r2SCAN+U+rVV10 run on orthorhombic Cl8 Fe1 Os1 (Immm) finished: density = 3.72 g/cm³, energy above competing phases = 59 meV/atom
r2SCAN+rVV10 run on tetragonal ordered Ga0.25Al0.75As (P-4m2) finished: density = 4.12 g/cm³, energy above competing phases = 2 meV/atom, cohesive energy = 3.88 eV/atom